Computed values

revTPSS run on GeSb2Se2Te2, neutral vacant Te site (3-fold site) in a sheet, supercell size: 28 atoms (remark: doubtful) finished: IP = 4.7 eV
PBE run on tetragonal intermetallic RuNiAl3 (#107), (1 1 0) surface plane, 8.7 Å thick film finished: surface energy per unit area = 1.5 J/m2
r2SCAN run on trigonal ordered Sn0.5Ge0.5 (#156), Ga-on-Sn substitution (site 3 of 4), sublattice concentration 1/16 (remark: doubtful) finished: substitutional energy = -0.2 eV
r2SCAN run on orthorhombic hafnium nickel silicide HfNiSi2 (#31) (remark: doubtful: it includes the strain energy of another functional's geometry) finished: E_form = -0.6 eV/atom
TPSS run on rhombohedral ordered Sn0.5Ge0.25Si0.25 (#160), Sb-on-Ge substitution, doped with 14.3% antimony finished: DOS near E_F (about ±0.4 eV) = 0.223 states/eV per atom
PBE0@PBE run on SbBr3 (R-3), sheet, 3 layers finished: theoretical minimum direct band gap = 4.202 eV
r2SCAN run on cubic intermetallic NaTh3 (#221), (1 1 1) surface plane, 11.4 Å thick film (remark: doubtful) finished: DOS near E_F (about ±0.2 eV) = 1.271 states/eV per atom
LDA run on A-type Y2O3 (P-3m1), (0001) surface, 11.6 Å film (remark: doubtful: it includes the strain energy of another functional's geometry) finished: surface energy per unit area = 1.1 J/m2 [measured: Y2O3 (cubic, Ia-3): mean surface energy 1.66 J/m² (surface enthalpy)]
PBEsol run on Ir, slab cut parallel to the (111) plane, ≈11-Å-thick layer finished: theoretical band gap = 0.0 eV
PBE run on Ga2Al3As4Sb (R3m), (11-20) surface, 8.2 Å film finished: nearest-neighbor distance averaged over all atoms = 2.487 Å, film thickness (nucleus to nucleus) = 7.354 Å, shortest interatomic distance = 2.452 Å
PBE run on TaMo (Cmmm), (010) surface, 11.6 Å film finished: vacuum work function = 4.6 eV
MACE-MPA-0 (machine-learned potential) run on monoclinic gallium scandium aluminum oxide GaScAl2O6 (#14) finished: cell volume per atom = 10 Å^3/atom
r2SCAN run on CaAg (P4/mmm) finished: DOS near E_F (about ±0.4 eV) = 0.650 states/eV per atom
PBEsol run on A-La2O3, (11-20) surface plane, 5.9 Å thick film finished: nearest-neighbor distance averaged over all atoms = 2.293 Å, film thickness (nucleus to nucleus) = 4.063 Å, shortest interatomic distance = 2.221 Å
r2SCAN run on rhombohedral ordered RuGe0.75Si0.25 (#146), neutral Ge antisite on the Si site, supercell size: 32 atoms finished: mean radial displacement of the defect's first coordination shell (positive outward) = 0.044 Å, greatest distance moved by any host atom = 0.060 Å
HSE06 run on rhombohedral ordered AlP0.5As0.5 (#160), (11-20) surface plane, 5.9 Å thick film finished: IP = 5.9 eV
AM05 run on cubic vanadium molybdenum cobalt silicide V3MoCo4Si4 (#215) finished: theoretical band gap = 0.0 eV
LDA run on rock-salt CdS (#225), In-on-Cd substitution, sublattice concentration 1/16 finished: unit cell dimension a = 5.347 Å, doped-site bond distance d_avg, averaged over the 6 nearest neighbours = 2.644 Å, relative change in mean atomic volume = 0.392 %
B3LYP run on triclinic TiSnSe4O12 (#2) finished: theoretical band gap = 4.4 eV
r2SCAN run on orthorhombic Cu2GeSe3, (0 1 0) surface plane, 17.8 Å thick film (remark: doubtful: it includes the strain energy of another functional's geometry) finished: surface energy per unit area = 0.3 J/m2
LDA run on orthorhombic indium gallium phosphide InGa2P3 (#44), (1 0 0) surface plane, 7.9 Å thick film finished: IP = 5.4 eV
AM05 run on trigonal Pd3Ni3GeSi2 (#143), Bi-on-Si substitution (next to 3 Ni and 6 Pd), sublattice concentration 1/6 finished: DOS near E_F (about ±0.4 eV) = 0.271 states/eV per atom
optB86b-vdW run on cubic intermetallic CrCo2Al (#225) finished: theoretical band gap = 0.0 eV [measured: band gap 0 eV (L2_1, metallic, no gap)]
PBE0@PBE run on HfZrO4 (Pc) finished: theoretical band gap = 6.7 eV
rev-vdW-DF2 run on hexagonal titanium molybdenum telluride TiMoTe4 (#187), Sb-on-Te substitution (next to 3 Mo), sublattice concentration 1/16 finished: unit cell dimension a = 3.649 Å, lattice constant c = 13.61 Å, doped-site bond distance d_avg, averaged over the 3 nearest neighbours = 2.764 Å, relative change in mean atomic volume = -0.535 %
LDA run on rutile TiO2 (P42/mnm), (110) surface, 9.7 Å film finished: theoretical band gap = 1.4 eV [measured: bulk TiO2 (rutile, P42/mnm): band gap 3.0 eV]
GLLB-SC run on orthorhombic lead selenide PbSe (#63) (remark: doubtful) finished: directional harmonic mean hole mass ⟨1/m_h*⟩⁻¹ = 0.222 mₑ [measured: PbSe (halite, Fm-3m): hole mass 0.34 m_e]
PBE run on BiScInSbTe6, freestanding sheet finished: CBM depth below vacuum = 4.9 eV
vdW-DF run on monoclinic BiSb3Se3Te3 (#8) finished: theoretical band gap = 0.2 eV
PBEsol run on Li4RhH4 (I4/m), (001) surface, 8.0 Å film finished: surface energy per unit area = 0.7 J/m2
SevenNet-l3i5 (machine-learned potential) run on monoclinic SnGeSiN4 (#11), neutral Ge antisite on the Sn site, 28-atom supercell, referenced to the pure elements finished: ΔE_f = -0.8 eV
PBE run on orthorhombic indium arsenide InAs (#36) finished: unit cell dimension a = 4.358 Å, lattice parameter b = 7.541 Å, lattice constant c = 7.156 Å, ρ_calc = 5.359 g/cm^3, nearest-neighbor distance averaged over all atoms = 2.670 Å, average distance from As to its 4 nearest neighbors = 2.673 Å [measured: InAs (cubic -43m, F-43m): density 5672 kg/m³]